Calculated properties

* cubic VCd3 in Pm-3m, using the NbCd3 cell parameters: MACE-MPA-0 (machine-learned potential) polycrystalline shear modulus in the Voigt-Reuss-Hill approximation 25.46 GPa, isotropic Young's modulus in the Voigt–Reuss–Hill (VRH) scheme 67.85 GPa, elastic stiffness coefficient c11 87.17 GPa, elastic stiffness coefficient c12 57.66 GPa, elastic stiffness coefficient c44 36.68 GPa, polycrystalline Poisson's ratio ν (Hill average) 0.333